DFT results

At the r2SCAN+rVV10 level, the ligand transfer F* + SiCl3(CH3) → Cl* + SiFCl2(CH3), which hands Cl to a top Zr atom (originally bonded to 5 F and 3 O) on fluorinated (1̄11) facet of m-ZrO₂ carrying 18.0 F per square nanometre (1.33 nm^2 surface supercell) (remark: the starting site has a lower form; the surface is metastable, as it has a lower form) shows a length of the new Cl-Zr bond in the product of 2.36 Å. At the r2SCAN+rVV10 level, the ligand transfer F* + CCl4 → Cl* + CFCl3, which hands Cl to the added Zr atom (originally bonded to 6 F) on β-ZrF₄(100) with one additional formula unit of ZrF₄ (1.54 nm^2 surface supercell) shows a length of the new Cl-Zr bond in the product of 2.35 Å.